| compound | space group | system | functional | energy relative to the unstrained structure [meV per atom] | uniaxial stress σ (positive in tension) [GPa] |
|---|---|---|---|---|---|
| PtNiSi2 | P4mm, No. 99 | +1% uniaxial strain parallel to [100] | PET-OMat-S (machine-learned potential) | 0.161 | 0.426 |